Calculated properties

[r²SCAN] SiC (silicon carbide) (P6_3mc), Cu_Si at the C-core 30° Shockley partial in the basal plane, 4H polytype, Burgers vector 1/3⟨1-100⟩, line along ⟨11-20⟩, glide plane (0001), core structure: glide set, with its core atoms paired along the line, one defect per 12.3 Å of line: shortest bond length of Cu at the dislocation core in the -1 charge state = 2.01 Å, net atomic charge of Cu at the dislocation core from Löwdin population analysis, charge state -1 = 1.05 e, distance r from the core center, most stable site, charge state -1 = 1.5 Å, excess Voronoi cell volume in the defect-free core at its preferred segregation site (charge state -1) = 11.6 %
[r²SCAN on HSE06 geometries] β-gallium(III) oxide, O vacancy, charge +1, spin 1/2, on the O site with 3 Ga at a mean 1.91 Å, about Cs symmetry, nucleus: O with 3 Ga at 1.84 to 1.95 Å, 1.84 Å from the atom with the most spin, mean of 2 alike (remark: this charge is never the stable one): ¹⁷O quadrupole coupling constant = 6.56 MHz, atomic spin population (Voronoi partitioning) = 0.060 electrons
[r²SCAN+SOC + Boltzmann transport with a constant mean free path] La3Ni2B2N3 (I4/mmm), r2SCAN-relaxed structure (remark: not checked against measurements): Δρ⊥/ρ0 (orbital, averaged over three axes, Bλ = 100 T·nm) = 1.9 %, Δρ⊥/ρ0 (orbital, averaged over three axes, Bλ = 1000 T·nm) = 60 %, relative resistivity change from orbital motion in a longitudinal magnetic field, averaged over three axes at Bℓ = 100 T nm = 0.69 %, relative resistivity change from orbital motion in a longitudinal magnetic field, averaged over three axes at Bℓ = 1000 T nm = 18 %
[GGA-PBEsol] α-cristobalite SiO2(101) slab bearing 4.9 single silanols (≡Si-OH) per square nanometer of surface, band of the symmetric C-H stretch of CH3 bonded to C (2 modes per cell) at the reacting site after the step O-H* + Hf(MeCp)2Me(OMe) → O-Hf(MeCp)2(OMe)* + CH4, 1.6 nm² supercell (remark: such values missed their lab check in r2SCAN+rVV10; the product may have lower forms): intensity-weighted band center in the harmonic approximation = 2953 cm⁻¹
[scalar-relativistic ωB97M-V] isolated neutral B–Ir atom pair, lowest electronic state found, unrestricted calculation (remark: unlike r2SCAN's): Nα − Nβ at R = 1.5 Å = 0.00
[rev-vdW-DF2] aminated monoclinic HfO2(001), with 3.8 bridging NH2 and 3.8 bridging OH per nm², band of the antisymmetric N-H stretch of NH2 bonded to two Hf (4 modes per cell), 1.1 nm² supercell (remark: such values missed their lab check in r2SCAN+rVV10): intensity-weighted band center in the harmonic approximation = 3456 cm⁻¹
[transition-state theory on HSE06-D3(BJ)//r²SCAN+rVV10] NH2/H-terminated GaN(10-10) (one NH2 per surface Ga, one H per surface N), reaction N-GaMe2* + NH2 → N-GaMe(CH2)* + NH3 (hydrogen abstraction by a radical; following N-H* + GaMe3 → N-GaMe2* + CH4; the grafted Ga is bonded to one N and one NH2 of the surface), 0.99 nm² surface cell (remark: not checked against measurements): log10 of the reaction rate per free site (s⁻¹) from the gas phase at 1 Torr and 100 °C = 2.5, log10 of the reaction rate per free site (s⁻¹) from the gas phase at 1 Torr and 200 °C = 2.5, log10 of the reaction rate per free site (s⁻¹) from the gas phase at 1 Torr and 300 °C = 2.6, log10 of the reaction rate per free site (s⁻¹) from the gas phase at 1 Torr and 400 °C = 2.6, base-10 log of the elementary-step rate constant, in s⁻¹, from the adsorbed initial state at 100 °C = 8.3, base-10 log of the elementary-step rate constant, in s⁻¹, from the adsorbed initial state at 200 °C = 8.7
[ωB97X-D3(BJ)] pre-reaction complex of the gas-phase silylation InF3 + Si2H6 → In(SiH3)F2 + SiH3F, spin multiplicity 1: entropy difference ΔS vs. free reactants (298 K, 1 bar) = -134.2 J/(mol K), In–H distance for the extra bond between the two reactants = 2.02 Å, MBO(In–H) for the additional bond between reactants 1 and 2 = 0.23, overall charge on the first reactant's atoms by Hirshfeld (stockholder) partitioning = -0.17 e
[r²SCAN] In-Ga-Zn oxide (amorphous, 5:1:3 metal atomic ratio), O atom (bonded to 1 In and 3 Zn; 2.74 Å from the defect) at interstitial H (charge +1; as a hydroxyl; nearest metals Zn at 2.3 Å, In at 2.6 Å, In at 2.7 Å, In at 2.8 Å and In at 2.9 Å) (remark: not checked against measurements; a learned potential made the glass; without the cell's charged background, about 0.2 eV higher per unit of positive charge; with the core hole its sign may differ): initial-state O 1s binding energy relative to the average for oxygen in the defect-free film = 0.01 eV, initial-state contribution to the O 1s binding energy shift, referenced to the same atom with no defect present = 0.04 eV
[PBE0-D3(BJ)//ωB97X-D3(BJ)] gas-phase ion-pair formation e⁻ + ZrCl(OEt) → Zr(OEt)⁺ + Cl⁻ + e⁻ (remark: not checked against measurements; a ground state's spin is unsure): thermochemical reaction threshold ΔE(0 K) = 7.50 eV
[PBE0-D3(BJ)//ωB97X-D3(BJ)] the gas-phase ion-pair formation e⁻ + AlMe3(PMe3) → AlMe3⁻ + PMe3⁺ + e⁻ (remark: not checked against measurements): thermochemical reaction threshold ΔE(0 K) = 8.58 eV
[transition-state theory on rev-vdW-DF2//r²SCAN+rVV10] clean Si(001)-(2×1) surface, reaction Si2H6(g) → SiH3* + SiH3* (dissociative adsorption; the two halves go to the two atoms of one dimer) at whichever two nearby dimer atoms give the lowest path (bare Si and bare Si), surface cell area 2.36 nm² (remark: r2SCAN+rVV10 missed its lab check on barriers; a lower path may exist): log10[k(800 °C)/s⁻¹], starting from the adsorbed state = 9.4, log10[k(1000 °C)/s⁻¹], starting from the adsorbed state = 9.9
[transition-state theory on r²SCAN+rVV10] amorphous Si3N4 with 4.3 NH2 and 4.3 NH per nm², tetrakis(dimethylamido)hafnium adsorbed on a full inhibitor layer of 2,2,6,6-tetramethyl-3,5-heptanedione (enol) (bound by Hthd + NH2* → C11H19O2* + NH3; 1.7 per nm²), 1.16 nm² cell (remark: not checked against measurements; one patch of a glass that a learned potential made; the slab has a lower form; with estimated vibrations): lg(k_des/s⁻¹), molecular desorption, T = 150 °C = 12.3
[ωB97M-V//ωB97X-D3(BJ)] gas-phase abstraction Co(acac)2 + H → Co(CH3C(O)CHC(CH2)O)(acac) + H2, acac: acetylacetonate (remark: this method missed its lab check on activation energies): activation enthalpy at 298 K (from separated reactants, quintet path) = 29.2 kJ/mol
[LAK ΔSCF on r²SCAN geometries] low-density amorphous structure of InGaZnO4 at 4.75 grams per cubic centimetre, metal with a share of the trapped electrons at interstitial H (charge -1; with two electrons trapped on metals) (remark: not checked against measurements; a learned potential made the glass; most sites may ionize in a larger cell; some sites include a lasting rearrangement of the glass; most sites are probably less stable than at charge +1): intersite spread in the chemical shift of the Zn 2p photoelectron binding energy (1σ, restricted to the 7 sites where that atom is Zn) = 0.23 eV
[PBEsol on r²SCAN+rVV10 geometries] anatase TiO2 (101) (bulk I41/amd, free-standing slab, 4 cation layers), 2×1 cell, with 1 × (O replaced by 2 F) on each face per 39 Å² cell (remark: not checked against measurements; these methods wrongly put other TiO2 phases below rutile): energy relative to the bulk rutile (P42/mnm) phase and free HF and H2O at 0 K = -50.0 meV per cation, total energy of the uncleaved crystal relative to that of bulk rutile (space group P42/mnm) = -63.4 meV per cation